Computed values

PdIn (P213)
functional: LDA
volume per atom: 17 Å3/atom

Ag₂AlPd₂ (Fmmm, #69)
functional: PET-OMAD-S (machine-learned potential)
volume per atom: 15 Å3/atom